- Fe2AsP in Pmc21: r2SCAN 3p-projected electron count per P site in the occupied bands 3.6, E_F-referenced center of mass of the occupied P 3p partial DOS -4.64 eV
- K2PrCl5 in #62: r²SCAN+rVV10 (remark: 4f levels left out) dE_g/dP -21.3 meV/GPa, theoretical band gap volume deformation potential 0.49 eV, theoretical logarithmic volume derivative of the minimum direct bandgap -0.05 eV, bulk modulus B 22.8 GPa
- Sm3MnGaS7 in #173: r²SCAN shifted to the HSE06 gap refractive index perpendicular to the c axis at 589 nm 2.64, refractive index at 589 nm for light polarized along c 2.70
- Zr3Cu5 in P4/mmm: r2SCAN bulk modulus B_0 134 GPa
- CaPb3Br8 in R-3m: HSE06 theoretical minimum direct energy gap 3.80 eV, theoretical electronic band gap E_g with SOC included 3.19 eV, theoretical SOC-corrected minimum direct gap 3.26 eV
- Ca2Au7In in P-4m2: r2SCAN shortest Au–Au distance 2.67 Å, closest Au–In contact distance 2.85 Å, closest Ca–Au contact distance 3.10 Å
- RhPd2Pt6 in #12: r2SCAN bandwidth of hyperbolic dispersion 0.00 eV, mean imaginary part of the interband dielectric function from 800 to 2500 nm 53
- Hf2BBi in #194: r2SCAN average Bader volume of Hf 14.6 Å³, average Bader volume of B 17.1 Å³, average Bader volume of Bi 30.6 Å³